Computed values

- Zr2NiSb (space group P21/m): DFT-r2SCAN n(Sb 5p) per atom summed over filled states 3.7, occupied Sb 5p band center relative to the Fermi level -3.73 eV
- WGd₂O₆ (space group P2/c): DFT-r2SCAN n(Gd 5d) per atom summed over filled states 1.1, occupied Gd 5d band center relative to the valence band maximum -2.80 eV, n(Gd 4f) per atom summed over filled states 7.1, occupied Gd 4f band center relative to the valence band maximum -2.07 eV, n(W 5d) per atom summed over filled states 3.0, occupied W 5d band center relative to the valence band maximum -4.28 eV
- Pt₃Ir₂La₈ (space group C2/m): DFT-r2SCAN n(Pt 5d) per atom summed over filled states 8.9, occupied Pt 5d band center relative to the Fermi level -3.82 eV
- ZrTi2Ni3PdAs4 (space group Pm): DFT-r2SCAN n(Zr 4d) per atom summed over filled states 3.2, occupied Zr 4d band center relative to the Fermi level -3.10 eV, n(Ti 3d) per atom summed over filled states 2.9, occupied Ti 3d band center relative to the Fermi level -2.29 eV, n(Ni 3d) per atom summed over filled states 8.9, occupied Ni 3d band center relative to the Fermi level -2.27 eV